First-principles data

formula & functional & minimum interfacial distance [Å] & interface dipole barrier [eV] \\
\hline
hexagonal AuSn (10$\bar{1}$0) on tetragonal Sr$_2$ZnN$_2$ (110) & r2SCAN+rVV10 & 2.22 & 1.77 \\
bcc V (110) on rhombohedral Ca$_2$Pt$_3$O$_8$ (0001) & r2SCAN+rVV10 & 1.75 & 1.35 \\
rhombohedral NiS (02$\bar{2}$1) on orthorhombic KO (010) & r2SCAN+rVV10 & 3.10 & 2.78 \\
orthorhombic Hf$_3$AlN (010) on rhombohedral ZnPdF$_6$ (0001) & r2SCAN+rVV10 & 1.97 & -3.50 \\
tetragonal TiAlN$_2$ (001) [rock salt (100)] on orthorhombic LiC (101) & r2SCAN+rVV10 & 2.05 & -0.47 \\
Fd-3m YPt2(100) on I-4 ZnGa2Te4(100) & r2SCAN+rVV10 & 2.46 & -1.08 \\
tetragonal CoSn$_2$ (101) on rhombohedral MgCN$_2$ (01$\bar{1}$2) & r2SCAN+rVV10 & 2.80 & 0.36 \\
P63/mmc Ti2GaN(0001) on Pn-3m Cu2O(111) & r2SCAN+rVV10 & 1.96 & 0.41 \\
L12 NbRh$_3$ (100) on tetragonal ZnGa$_2$Se$_4$ (100) & r2SCAN+rVV10 & 2.38 & -1.22 \\
cubic Laves phase YNi$_2$ (110) on cubic Sc$_2$O$_3$ (110) & r2SCAN+rVV10 & 1.93 & 1.98 \\
P63/mmc AuSn(10-11) on Ama2 Sr2SnS4(100) & r2SCAN+rVV10 & 2.47 & 1.48 \\
orthorhombic NiGe (001) on cubic SrMnO$_3$ (100) & r2SCAN+rVV10 & 1.82 & -1.82 \\
P63/mmc Pt2Si3(0001) on P21/c La2SiO5(100) & r2SCAN+rVV10 & 1.73 & 2.36 \\
P63/mmc Pt2B(0001) on I41/a CaZnF4(101) & r2SCAN+rVV10 & 2.07 & -0.13 \\
cubic Pd$_{13}$Te$_3$ (100) on monoclinic As$_2$Se$_3$ (010) & r2SCAN+rVV10 & 2.35 & 0.03 \\
Im-3m Ta(110) on P4/nmm SrTiN2(001) & r2SCAN+rVV10 & 2.09 & 3.73 \\
cubic TiIr$_3$ (100) on cubic Mg$_3$NF$_3$ (100) & r2SCAN+rVV10 & 2.00 & 2.23 \\
delafossite PtCoO$_2$ (01$\bar{1}$2) on tetragonal ZnSiAs$_2$ (101) & r2SCAN+rVV10 & 1.93 & 0.47 \\
bcc Mo (110) on tetragonal InGaSb$_2$ (100) [zincblende (110)] & r2SCAN+rVV10 & 2.55 & 0.47 \\
fcc Pd (111) on trigonal MgI$_2$ (0001) & r2SCAN+rVV10 & 2.73 & 1.42 \\
trigonal HfTe$_2$ (0001) on tetragonal ZnSnAs$_2$ (110) & r2SCAN+rVV10 & 3.39 & 0.03 \\
P6/mmm YCu5(0001) on I41/amd YPO4(110) & r2SCAN+rVV10 & 2.24 & 0.25 \\
cubic LaPd$_3$ (111) on trigonal SrMg$_2$As$_2$ (0001) & r2SCAN+rVV10 & 2.57 & 0.50 \\
tetragonal WSi$_2$ (101) on monoclinic As$_2$S$_3$ (010) & r2SCAN+rVV10 & 2.09 & 0.65 \\